{"compound": "LaMgGa3", "space_group": "Cmcm", "method": "r²SCAN", "C44 [GPa]": 40.9, "C55 [GPa]": 45.0, "C66 [GPa]": 19.1}
{"compound": "orthorhombic SrYb₂O₄", "space_group": "Pnma, orthorhombic", "method": "r²SCAN", "saturation magnetization [T]": 0.24}